DFT results

Zr5C2N3 (100) surface [C2/m], 10.9 Å film by DFT-PBEsol -> workfunction 2.61 eV
Hf2Au, (110)-oriented film, about 9 Å thick, with Cd for the outermost Au by DFT-PBE -> workfunction 4.26 eV
NbSnPtSe4S2, atomically thin sheet by DFT-PBEsol (remark: doubtful) -> workfunction 4.76 eV
Fe3CoPdNi (010) surface [Amm2], 3.6 Å film by r2SCAN+rVV10 -> workfunction 4.64 eV
ZrCoH3 (zirconium cobalt hydride) [Cmcm], (100) slab, 3.5 Å film by DFT-PBE -> workfunction 3.59 eV
MnFe6 (100) surface [C2/m], 8.9 Å film by DFT-PBE -> workfunction 4.22 eV
Sb2Te3 (antimony telluride), P(Te) (3-fold site) in a sheet, 8.33% P by DFT-PBE (remark: doubtful) -> workfunction 4.99 eV
PtAgCu2 (110) surface [Pmm2], 6.6 Å film by WC (remark: doubtful) -> workfunction 4.93 eV
WSiGe (010) surface [Pmmn], 4.0 Å film by DFT-r2SCAN -> workfunction 4.55 eV
Nb2AsP [Imm2], (010) surface, 6.8 Å film by DFT-PBEsol -> workfunction 4.67 eV
ZrVNi4 [C2/m], (100) surface, 7.8 Å film by DFT-PBEsol -> workfunction 4.84 eV
ScVSi2 (100) surface [Pmn2_1], 5.4 Å film by TPSS -> workfunction 3.78 eV
MoSSe, Cl substituting for Se in a sheet, 14.3% Cl by DFT (LDA) (remark: doubtful) -> workfunction 4.10 eV
MnCo2 [P-3m1], (0001) surface, 17.6 Å film by DFT-r2SCAN (remark: doubtful) -> workfunction 4.80 eV
CoNiCdGe (110) surface [P4mm], 4.0 Å film by DFT-PBEsol -> workfunction 4.55 eV
SnBi, (001) film, about 10 Å thick, with Ga for the outermost Sn by DFT (LDA) -> workfunction 4.51 eV